Calculations on Ga$_{2}$Te$_{4}$Se (C2/m) with SCAN+rVV10 (remark: doubtful: the cell isn't fully relaxed) yield a formation enthalpy of -0.20 eV/atom.
Calculations on TiPtSeSTe$_{2}$ (P1) with MACE-MPA-0 (machine-learned potential) (remark: doubtful: it includes the strain energy of another functional's geometry) yield a formation enthalpy of -0.66 eV/atom.
With DFT-PBEsol, we obtain for HfPtNiZn (F-43m) a formation enthalpy of -0.65 eV/atom.
With r2SCAN+rVV10, we obtain for Ba$_{4}$PBiO (I4mm) (remark: doubtful: it includes the strain energy of another functional's geometry) a formation enthalpy of -1.72 eV/atom.
With r2SCAN+SOC, we obtain for TaMoS2Se2 (P2/m) (remark: doubtful: it includes the strain energy of another functional's geometry) a formation enthalpy of -0.95 eV/atom.
Calculations on LaIrAs$_{2}$ (R-3m) with PET-OMat-S (machine-learned potential) yield a formation enthalpy of -0.91 eV/atom.
Calculations on Sr$_{4}$Ir$_{2}$Cd$_{3}$In (Cm) with r2SCAN+SOC (remark: doubtful: it includes the strain energy of another functional's geometry) yield a formation enthalpy of -0.34 eV/atom.
With DFT-PBEsol, we obtain for Ba$_{2}$SiSe$_{3}$S$_{2}$ (Cm) a formation enthalpy of -1.26 eV/atom.
With r2SCAN+D4, we obtain for a sheet of BiSbSeTe$_{2}$ (R-3m) (1-layer slab) a formation enthalpy of -0.22 eV/atom.
With DFT-HSE06, we obtain for AgInGa4Te8 (C2) (remark: doubtful: it includes the strain energy of another functional's geometry) a formation enthalpy of -0.42 eV/atom.
Calculations on Zr$_{5}$SeS$_{3}$ (Cm) with AM05 (remark: doubtful: it includes the strain energy of another functional's geometry) yield a formation enthalpy of -1.39 eV/atom.
With MACE-MPA-0 (machine-learned potential), we obtain for SrLaGa$_{2}$ (P2$_{1}$/m) a formation enthalpy of -0.51 eV/atom.
With DFT-PBEsol, we obtain for Nb5AlSn2 (I4/mcm) a formation enthalpy of -0.27 eV/atom.
With DFT-PBEsol, we obtain for BaPt$_{2}$As (I-42d) a formation enthalpy of -0.68 eV/atom.
Calculations on Ga$_{8}$Te$_{5}$Se$_{3}$ (Pm) with r2SCAN+D3(BJ) yield a formation enthalpy of -0.50 eV/atom.
With DFT-r2SCAN, we obtain for Zr4V8W4CN7 (Fmm2) a formation enthalpy of -0.80 eV/atom.
Calculations on Pt$_{4}$Cu$_{3}$Al (C2/m) with vdW-DF3-opt1 (remark: doubtful: it includes the strain energy of another functional's geometry) yield a formation enthalpy of -0.44 eV/atom.
Calculations on Ti$_{3}$VO$_{8}$ (C222) with DFT-PBEsol yield a formation enthalpy of -2.96 eV/atom.
With DFT (LDA), we obtain for MgCuP (P4/nmm) (remark: doubtful: it includes the strain energy of another functional's geometry) a formation enthalpy of -0.38 eV/atom.
With TM, we obtain for HfTi$_{3}$V$_{2}$Si$_{4}$Ge$_{2}$ (Pmm2) a formation enthalpy of -0.53 eV/atom.
With DFT-r2SCAN, we obtain for ReTe2 (Pa-3) a formation enthalpy of 0.20 eV/atom.
Calculations on Li$_{3}$PTe$_{4}$ (Pmn2$_{1}$) with SOGGA yield a formation enthalpy of -0.39 eV/atom.
Calculations on Hg$_{3}$ZnSe$_{2}$Te$_{2}$ (R3m) with GAM (remark: doubtful: it includes the strain energy of another functional's geometry) yield a formation enthalpy of -0.07 eV/atom.
With DFT-PBEsol, we obtain for MgCu4P2 (P42/mnm) a formation enthalpy of -0.26 eV/atom.
Calculations on WCr$_{3}$Al$_{2}$C$_{2}$ (P3m1) with DFT-r2SCAN yield a formation enthalpy of -0.07 eV/atom.
With DFT-HSE06, we obtain for V$_{3}$WCo$_{4}$Ge$_{4}$ (Pm) a formation enthalpy of -0.07 eV/atom.
With AM05, we obtain for Ir$_{4}$P$_{5}$N$_{3}$ (P1) (remark: doubtful: it includes the strain energy of another functional's geometry) a formation enthalpy of -0.26 eV/atom.
Calculations on Ca2Zn2AsPH2 (Cm) with DFT-r2SCAN yield a formation enthalpy of -0.82 eV/atom.
With vdW-DF, we obtain for SrOs2O6 (P-31m) (remark: doubtful: it includes the strain energy of another functional's geometry) a formation enthalpy of -1.72 eV/atom.
Calculations on PbSnSTe (Cm) with DFT-HSE06 yield a formation enthalpy of -0.39 eV/atom.
With SCAN, we obtain for Mg$_{4}$PdPtH$_{8}$ (Cmmm) (remark: doubtful: it includes the strain energy of another functional's geometry) a formation enthalpy of -0.32 eV/atom.
Calculations on LaY$_{5}$As$_{5}$P (Cm) with DFT-PBEsol yield a formation enthalpy of -1.58 eV/atom.